We ran r2SCAN+rVV10 on HgCd$_{5}$Br$_{12}$ (C2/m) and found that its principal EFG component V$_{zz}$ at the Hg site is 1.82 ×10²¹ V/m², its asymmetry parameter η of the Hg EFG tensor is 0.06, its abs(C$_{Q}$) for Hg is 17.0 MHz and its highest NQR transition frequency for Hg is 8.51 MHz. We ran r2SCAN+U+rVV10 on Mn$_{3}$PdO$_{8}$ (R$\bar{3}$m) and found that its rms displacement of Mn along c at 298 K is 0.087 Å, its rms thermal displacement of Mn atoms normal to the c axis at 298 K is 0.054 Å, its rms displacement of Pd along c at 298 K is 0.081 Å, its rms thermal displacement of Pd atoms normal to the c axis at 298 K is 0.051 Å, its rms displacement of O along c at 298 K is 0.087 Å and its rms thermal displacement of O atoms normal to the c axis at 298 K is 0.069 Å. We ran r²SCAN on Bi1 F6 K1 Li1 (P-31c) and found that its shortest Li–F bond length is 2.05 Å, its shortest Bi–F bond length is 2.14 Å and its shortest K–F bond length is 2.67 Å. We ran r2SCAN+rVV10 on TcSCl3 (P-1) and found that its energy above the ground-state hull is 64 meV/atom, its cohesive energy is 3.56 eV/atom and its theoretical density is 3.16 g/cm^3. When Sc2Co3Ga4 (Fmmm) is calculated with r2SCAN + spin-orbit coupling, the orbital contribution to the Sc magnetic moment with spins oriented along the a axis is -0.010 μ_B, the orbital contribution to the Ga magnetic moment with spins oriented along the a axis is -0.001 μ_B, the orbital magnetic moment of scandium with spins along the b axis is -0.010 μ_B and the orbital magnetic moment of gallium with spins along the b axis is -0.002 μ_B. When the 193Ir nuclear gamma resonance (NGR) spectrum of La$_{4}$IrGa$_{3}$ (Pmm2) is calculated with r²SCAN, the ΔE$_{Q}$(Ir) is -3.99 mm/s, the principal EFG component V$_{zz}$ at the Ir site is -25.9 ×10²¹ V/m² and the asymmetry parameter η of the Ir EFG tensor is 0.07. We ran r²SCAN on the 193Ir nuclear gamma resonance (NGR) spectrum of Mg$_{5}$IrPt$_{4}$ (P4/mmm) and found that its ΔE$_{Q}$(Ir) is 0.50 mm/s, its principal EFG component V$_{zz}$ at the Ir site is 3.24 ×10²¹ V/m² and its asymmetry parameter η of the Ir EFG tensor is 0.00. We ran r²SCAN on the 189Os Mössbauer spectrum of CeOs2B2 (Fddd) and found that its nuclear quadrupole coupling constant of osmium is 25.27 mm/s, its principal EFG component V$_{zz}$ at the Os site is 35.5 ×10²¹ V/m² and its asymmetry parameter η of the Os EFG tensor is 0.44. When the 193Ir Mössbauer spectrum of Nb2Fe3Ir (P63/mmc) is calculated with r²SCAN, the ΔE$_{Q}$(Ir) is 0.39 mm/s, the principal EFG component V$_{zz}$ at the Ir site is 2.56 ×10²¹ V/m² and the asymmetry parameter η of the Ir EFG tensor is 0.00. We ran r2SCAN + spin-orbit coupling on CrMn$_{2}$Rh (P4/mmm) and found that its orbital moment of Cr for c-axis magnetisation is -0.006 μ_B, its orbital moment of Mn for c-axis magnetisation is 0.013 μ_B, its orbital moment of Rh for c-axis magnetisation is 0.035 μ_B, its orbital contribution to the Cr magnetic moment with spins oriented along the a axis is -0.012 μ_B, its orbital contribution to the Mn magnetic moment with spins oriented along the a axis is 0.013 μ_B and its orbital contribution to the Rh magnetic moment with spins oriented along the a axis is 0.033 μ_B. When NiRhPt$_{2}$ (Cmmm) is calculated with r²SCAN, the principal EFG component V$_{zz}$ at the Pt site is -3.18 ×10²¹ V/m² and the asymmetry parameter η of the Pt EFG tensor is 0.94. When Y$_{2}$Cu$_{3}$Au (Fmmm) is calculated with r²SCAN, the principal EFG component V$_{zz}$ at the Au site is 32.9 ×10²¹ V/m², the asymmetry parameter η of the Au EFG tensor is 0.05, the abs(C$_{Q}$) for Au is 436 MHz and the highest NQR transition frequency for Au is 218 MHz. When Rb$_{3}$BiF$_{7}$ (Cm) is calculated with r²SCAN, the electron effective mass at 6° from the a axis is 8.2 m0 and the m$_{e}$* (6° from c*) is 24 m0. We ran r²SCAN on Ba$_{2}$LaFe$_{2}$O$_{7}$ (I4/mmm) and found that its Weiss temperature is 270 K. When interstitial Ni in anatase TiO2 (I41/amd) is calculated with r2SCAN with HSE06 band edges, the zero-phonon energy for electron capture at a centre of charge +3 is 1.83 eV, the relaxation energy for electron capture in charge state +3 is 0.70 eV, the average vibrational quantum for electron capture by a centre of charge +3 is 67 meV, the Huang–Rhys factor S (lower bound, electron capture, q = +3) is 10.5, the classical electron capture barrier for charge state +3 is 0.45 eV and the PL band maximum ħω_max for radiative capture of a CBM electron in charge state +3 is 1.12 eV. We ran r²SCAN on Mg2InVO6 (R3) and found that its polaronic hole mass is 4.4 m0. When β-Ti$_{3}$Au (Pm$\bar{3}$n) is calculated with r2SCANh, the ΔE$_{f}$ is -0.37 eV/atom. When amorphous As17Te83 is calculated with r2SCAN with HSE06's shift, the computed optical gap E$_{opt}$ from Tauc extrapolation is 0.795 eV and the refractive index n at λ = 1550 nm is 4.253. When Ba$_{4}$BiAsO (I4mm) is calculated with HSE06 + spin-orbit coupling, the undoped conductivity σ divided by scattering time τ at 300 K is 1.3e-06 ×10¹⁸ per Ω m s. We ran r2SCAN+U on Y3Fe2Al3O12 (Ia-3d) (at 300 K) and found that its frequency below which phonons contribute 50% of κ$_{L}$ is 59 cm^-1 and its frequency below which phonons contribute 90% of κ$_{L}$ is 137 cm^-1. We ran r2SCAN + spin-orbit coupling on Ni12AlGe3 (P4/mmm) and found that its magnetocrystalline anisotropy coefficient is 0.10 MJ/m³ and its magneto-crystalline anisotropy energy E$_{MCA}$ is 0.023 meV per magnetic atom. We ran r²SCAN on HfTi$_{8}$ (I4/mmm) and found that its number of interstitial electrons per formula unit is 0.09. We ran r²SCAN on LaZrIr (P4/nmm) and found that its principal EFG component V$_{zz}$ at the Ir site is 20.3 ×10²¹ V/m², its asymmetry parameter η of the Ir EFG tensor is 0.00, its abs(C$_{Q}$) for Ir is 400 MHz and its highest NQR transition frequency for Ir is 200 MHz. We ran HSE06 + spin-orbit coupling on holes in GeAsSe (C2/m) and found that its maximum PF/τ at 300 K is 11 ×10¹⁰ W/(m K² s), its maximum PF/τ at 600 K is 28 ×10¹⁰ W/(m K² s) and its maximum PF/τ at 900 K is 44 ×10¹⁰ W/(m K² s).